| crystal | space group | functional | result |
|---|---|---|---|
| Cs₃CdGe₂Br₉ | P3̄m1, #164 | r²SCAN with spin–orbit coupling | hole-band spin splitting 0.00 meV; valence-band spin-splitting coefficient α 0.00 eV Å; conduction-band spin splitting Δ_c 0.00 meV; conduction-band spin-splitting coefficient α 0.00 eV Å |
| Rb₂K₂BeAs₂ | R3̄m, #166 | r²SCAN with spin–orbit coupling | hole-band spin splitting 0.00 meV; valence-band spin-splitting coefficient α 0.00 eV Å; conduction-band spin splitting Δ_c 0.00 meV; conduction-band spin-splitting coefficient α 0.00 eV Å |
| Tl2Rh2SnO6 | C2/m | r²SCAN with spin–orbit coupling | hole-band spin splitting 0.00 meV; valence-band spin-splitting coefficient α 0.00 eV Å; conduction-band spin splitting Δ_c 0.00 meV; conduction-band spin-splitting coefficient α 0.00 eV Å |
| Ba₂RuOF₆ | Cc, #9 | r²SCAN with spin–orbit coupling | hole-band spin splitting 16 meV; conduction-band spin splitting Δ_c 43 meV |
| K₂AuH | Cmcm, #63 | r²SCAN with spin–orbit coupling | hole-band spin splitting 0.00 meV; valence-band spin-splitting coefficient α 0.00 eV Å; conduction-band spin splitting Δ_c 0.00 meV; conduction-band spin-splitting coefficient α 0.00 eV Å |
| Cu6SnWS8 | F-43m | r²SCAN with spin–orbit coupling | hole-band spin splitting 0.00 meV; conduction-band spin splitting Δ_c 0.00 meV |
| K2HgPo | Fm-3m | r²SCAN with spin–orbit coupling | hole-band spin splitting 0.00 meV; valence-band spin-splitting coefficient α 0.00 eV Å; conduction-band spin splitting Δ_c 0.00 meV; conduction-band spin-splitting coefficient α 0.00 eV Å |
| GaI₂ | C2/m, #12 | r²SCAN with spin–orbit coupling | hole-band spin splitting 0.00 meV; valence-band spin-splitting coefficient α 0.00 eV Å; conduction-band spin splitting Δ_c 0.00 meV; conduction-band spin-splitting coefficient α 0.00 eV Å |
| BaPo(BO₃)₂ | R3̄, #148 | r²SCAN with spin–orbit coupling | hole-band spin splitting 0.00 meV; valence-band spin-splitting coefficient α 0.00 eV Å; conduction-band spin splitting Δ_c 0.00 meV; conduction-band spin-splitting coefficient α 0.00 eV Å |
| LiAcNI | R3m | r²SCAN with spin–orbit coupling | hole-band spin splitting 250 meV; valence-band spin-splitting coefficient α 1.1 eV Å; conduction-band spin splitting Δ_c 0.00 meV; conduction-band spin-splitting coefficient α 0.08 eV Å |
| C₁₄H₁₉NO | P2₁, #4 | r²SCAN with spin–orbit coupling | hole-band spin splitting 0.00 meV; conduction-band spin splitting Δ_c 0.00 meV |
| LaAsP | P2₁/c, #14 | r²SCAN with spin–orbit coupling | hole-band spin splitting 0.00 meV; valence-band spin-splitting coefficient α 0.00 eV Å; conduction-band spin splitting Δ_c 0.00 meV; conduction-band spin-splitting coefficient α 0.00 eV Å |
| C₁₄H₁₃N₃O₃ | Cc, #9 | r²SCAN with spin–orbit coupling | hole-band spin splitting 0.00 meV; conduction-band spin splitting Δ_c 0.00 meV |
| K₆I₅Br | C2/m, #12 | r²SCAN with spin–orbit coupling | hole-band spin splitting 0.00 meV; valence-band spin-splitting coefficient α 0.00 eV Å; conduction-band spin splitting Δ_c 0.00 meV; conduction-band spin-splitting coefficient α 0.00 eV Å |
| NbOI₂ | C2, #5 | r²SCAN with spin–orbit coupling | hole-band spin splitting 13 meV; valence-band spin-splitting coefficient α 0.15 eV Å; conduction-band spin splitting Δ_c 8 meV; conduction-band spin-splitting coefficient α 0.09 eV Å |
| K₃Li₂PbF₉ | P3̄m1, #164 | r²SCAN with spin–orbit coupling | hole-band spin splitting 0.00 meV; valence-band spin-splitting coefficient α 0.00 eV Å; conduction-band spin splitting Δ_c 0.00 meV; conduction-band spin-splitting coefficient α 0.00 eV Å |
| Ra₂PoO | P4/nmm, #129 | r²SCAN with spin–orbit coupling | hole-band spin splitting 0.00 meV; valence-band spin-splitting coefficient α 0.00 eV Å; conduction-band spin splitting Δ_c 0.00 meV; conduction-band spin-splitting coefficient α 0.00 eV Å |
| Cd₂Ge₇O₁₆ | P4̄b2, #117 | r²SCAN with spin–orbit coupling | hole-band spin splitting 0.00 meV; conduction-band spin splitting Δ_c 0.00 meV |
| CsTlGeS3 | P-1 | r²SCAN with spin–orbit coupling | hole-band spin splitting 0.00 meV; valence-band spin-splitting coefficient α 0.00 eV Å; conduction-band spin splitting Δ_c 0.00 meV; conduction-band spin-splitting coefficient α 0.00 eV Å |
| RbNa₂BS₃ | Pmmn, #59 | r²SCAN with spin–orbit coupling | hole-band spin splitting 0.00 meV; valence-band spin-splitting coefficient α 0.00 eV Å; conduction-band spin splitting Δ_c 0.00 meV; conduction-band spin-splitting coefficient α 0.00 eV Å |
| Pb2(PO4)I | P21/c | r²SCAN with spin–orbit coupling | hole-band spin splitting 0.00 meV; valence-band spin-splitting coefficient α 0.00 eV Å; conduction-band spin splitting Δ_c 0.00 meV; conduction-band spin-splitting coefficient α 0.00 eV Å |
| BeIBr | Ima2, #46 | r²SCAN with spin–orbit coupling | hole-band spin splitting 7 meV; valence-band spin-splitting coefficient α 0.11 eV Å; conduction-band spin splitting Δ_c 22 meV |
| Na₂B₂S₅ | Pnma, #62 | r²SCAN with spin–orbit coupling | hole-band spin splitting 0.00 meV; valence-band spin-splitting coefficient α 0.00 eV Å; conduction-band spin splitting Δ_c 0.00 meV; conduction-band spin-splitting coefficient α 0.00 eV Å |
| KYBeF6 | P21/m | r²SCAN with spin–orbit coupling | hole-band spin splitting 0.00 meV; valence-band spin-splitting coefficient α 0.00 eV Å; conduction-band spin splitting Δ_c 0.00 meV; conduction-band spin-splitting coefficient α 0.00 eV Å |
| ZnScInS₃ | Cmcm, #63 | r²SCAN with spin–orbit coupling | hole-band spin splitting 0.00 meV; valence-band spin-splitting coefficient α 0.00 eV Å; conduction-band spin splitting Δ_c 0.00 meV; conduction-band spin-splitting coefficient α 0.00 eV Å |
| meyerhofferite (CaB₃O₃(OH)₅·H₂O) | - | r²SCAN with spin–orbit coupling | hole-band spin splitting 0.00 meV; valence-band spin-splitting coefficient α 0.00 eV Å; conduction-band spin splitting Δ_c 0.00 meV; conduction-band spin-splitting coefficient α 0.00 eV Å |
| KFe(CO)₃(CN)₃ | R3̄, #148 | r²SCAN with spin–orbit coupling | hole-band spin splitting 0.00 meV; valence-band spin-splitting coefficient α 0.00 eV Å; conduction-band spin splitting Δ_c 0.00 meV; conduction-band spin-splitting coefficient α 0.00 eV Å |
| BiCuW2O8 | P-1 | r²SCAN with spin–orbit coupling | hole-band spin splitting 0.00 meV; valence-band spin-splitting coefficient α 0.00 eV Å; conduction-band spin splitting Δ_c 0.00 meV; conduction-band spin-splitting coefficient α 0.00 eV Å |
| Cd₃In₂S₆ | R3, #146 | r²SCAN with spin–orbit coupling | hole-band spin splitting 14 meV; conduction-band spin splitting Δ_c 0.00 meV |
| Ba5V3O12F | P63/m | r²SCAN with spin–orbit coupling | hole-band spin splitting 0.00 meV; valence-band spin-splitting coefficient α 0.00 eV Å; conduction-band spin splitting Δ_c 0.00 meV; conduction-band spin-splitting coefficient α 0.00 eV Å |
| Ca9O2F14 | P-3 | r²SCAN with spin–orbit coupling | hole-band spin splitting 0.00 meV; valence-band spin-splitting coefficient α 0.00 eV Å; conduction-band spin splitting Δ_c 0.00 meV; conduction-band spin-splitting coefficient α 0.00 eV Å |
| AgHIBr | R3m | r²SCAN with spin–orbit coupling | hole-band spin splitting 0.00 meV; conduction-band spin splitting Δ_c 5 meV; conduction-band spin-splitting coefficient α 0.21 eV Å |